We ran PBEsol on a neutral missing Pd atom in GaCuPdIr [F-43m, no. 216] (32-atom cell, from the pure elements) and found that its E_f is 1.38 eV.

When a neutral missing Sn atom in Sn3La5Br [P6_3/mcm, no. 193] (36-atom cell, from the pure elements) is calculated with r2SCAN, the E_f is 3.26 eV.

When a neutral Te vacancy (site 4 of 6) in BiSb2GaTe6 [Cm] (30-atom cell, from the pure elements) is calculated with HSE06 (remark: doubtful: it includes the strain energy of another functional's geometry), the E_f is 1.05 eV.

We ran HSE06 on a neutral missing Nb atom (site 2 of 3) in RhNb7 [R-3m, no. 166] (32-atom cell, Rh-rich) (remark: doubtful: it includes the strain energy of another functional's geometry) and found that its E_f is 2.58 eV.

When a neutral Sn-on-Rh antisite defect (site 1 of 3) in Sn3AgRh4Sr2 [P-4m2, no. 115] (30-atom cell, from the pure elements) is calculated with r2SCAN, the E_f is 1.74 eV.

We ran N12 on the neutral B self-interstitial in Ru2BaBP [I4mm, no. 107] (25-atom cell, from the pure elements) (remark: doubtful: it includes the strain energy of another functional's geometry) and found that its E_f is 1.73 eV.

When a neutral Y-on-Cu antisite defect in CuPt2Y [P4/mmm, no. 123] (32-atom cell, from the pure elements) is calculated with r2SCAN, the E_f is 0.13 eV.

When a neutral Cu vacancy in ZrIr2Cu [P4/mmm] (32-atom cell, from the pure elements) is calculated with PBEsol, the E_f is 2.09 eV.

When a neutral missing Mg atom in AlFeMgO4 [Imma, no. 74] (28-atom cell, from the pure elements) is calculated with HSE06 (remark: doubtful: it includes the strain energy of another functional's geometry), the E_f is 9.67 eV.

We ran HSE06 on a neutral missing Br atom (4-fold site) in Sn2CsBr5 [Fmmm, no. 69] (32-atom cell, from the pure elements) (remark: doubtful: it includes the strain energy of another functional's geometry) and found that its E_f is 3.05 eV.

When a neutral Hf-on-Co antisite defect (13-fold site) in Co6Hf2B [P4/mmm, no. 123] (36-atom cell, from the pure elements) is calculated with PBEsol, the E_f is 0.42 eV.

We ran HSE06 on a neutral missing Y atom (6-fold site) in Y2SSe2 [Cmcm, no. 63] (30-atom cell, from the pure elements) (remark: doubtful: it includes the strain energy of another functional's geometry) and found that its E_f is 7.56 eV.

When a neutral Lu vacancy in LuCu2O4 [I41/a] (28-atom cell, from the pure elements) is calculated with r2SCAN, the E_f is 11.53 eV.

We ran PBEsol+D3(BJ) on the neutral Cl self-interstitial in TlK2SbCl6 [R3, no. 146] (30-atom cell, from the pure elements) (remark: doubtful: it includes the strain energy of another functional's geometry) and found that its E_f is -0.34 eV.

We ran r²SCAN+rVV10 on a neutral Zn vacancy (12-fold site) in Mg7YZn5 [Cm] (26-atom cell, from the pure elements) and found that its E_f is 1.43 eV.

When a neutral Hg-on-Zn antisite (site 1 of 3) in CdHg3Zn3Te7 [R3m] (42-atom cell, from the pure elements) is calculated with PBEsol (remark: doubtful: it includes the strain energy of another functional's geometry), the E_f is 0.41 eV.

We ran HSE06 on a neutral missing O atom (site 1 of 3) in PbTiSr2O6 [P2_1/c, no. 14] (40-atom cell, from the pure elements) and found that its E_f is 2.19 eV.

When a neutral missing Zn atom in ZnLa2O2 [I4/mmm, no. 139] (25-atom cell, from the pure elements) is calculated with SOGGA11 (remark: doubtful: it includes the strain energy of another functional's geometry), the E_f is -0.91 eV.

When a neutral Cu interstitial in K2CdSn [Cmcm] (32-atom cell, from the pure elements) is calculated with vdW-DF2 (remark: doubtful: it includes the strain energy of another functional's geometry), the E_f is 0.74 eV.

When a neutral Si vacancy (8-fold site) in Ca2ScPt4Si3 [C222] (30-atom cell, from the pure elements) is calculated with r2SCAN (remark: doubtful: it includes the strain energy of another functional's geometry), the E_f is 2.10 eV.

We ran r2SCAN on a neutral W-on-Ta antisite defect in MoW4Ta [P2_1/m, no. 11] (24-atom cell, from the pure elements) and found that its E_f is 0.43 eV.

When a neutral Pd-on-La antisite defect (12-fold site) in Pd5La2Ge2 [P4/mmm, no. 123] (36-atom cell, from the pure elements) is calculated with PBEsol, the E_f is 2.78 eV.

We ran optB88-vdW on a neutral missing Ge atom (site 6 of 8) in SnGe8Si3 [Pmm2, no. 25] (24-atom cell, from the pure elements) and found that its E_f is 1.43 eV.

When a neutral missing vanadium atom (site 1 of 5) in Al3MnV12 [Pmmm, no. 47] (32-atom cell, from the pure elements) is calculated with SG4 (remark: doubtful: it includes the strain energy of another functional's geometry), the E_f is 3.35 eV.